DFT results

crystal & space group & functional & result \\
\hline
cubic MnOs & Pm-3m & r2SCAN & crystal density 15.13 g/cm³; E$_{hull}$ (compound itself excluded from the hull) 55 meV per atom; E$_{coh}$ 5.73 eV atom⁻¹; D(E$_{F}$) 0.44 per eV per atom \\
orthorhombic MgPuO$_{4}$ & Cmmm & r2SCAN & crystal density 7.50 g/cm³; E$_{hull}$ (compound itself excluded from the hull) 11 meV per atom; E$_{coh}$ 5.49 eV atom⁻¹ \\
Y3GaTe2 & Immm & r2SCAN & crystal density 5.76 g/cm³; E$_{hull}$ (compound itself excluded from the hull) 19 meV per atom; E$_{coh}$ 4.61 eV atom⁻¹; D(E$_{F}$) 0.26 per eV per atom \\
tetragonal BaPd$_{2}$P$_{2}$ & P4/mmm & r2SCAN & crystal density 6.54 g/cm³; E$_{coh}$ 4.31 eV atom⁻¹; D(E$_{F}$) 0.20 per eV per atom \\